Simulation summary

HSE06 gives the complex formed by Sn on the Hf site and Y on the Hf site in baddeleyite-type HfO2 (charge +1, spin 1, about C1 symmetry, nucleus: O with 3 Hf at 2.05 to 2.21 Å, 2.59 Å from the atom with the most spin) a principal ¹⁷O hyperfine value (smallest in size) of -0.23 MHz, a principal ¹⁷O hyperfine value (middle in size) of -0.53 MHz, a principal ¹⁷O hyperfine value (largest in size) of -25.7 MHz and a core-polarization part of the isotropic ¹⁷O hyperfine coupling of 7.16 MHz.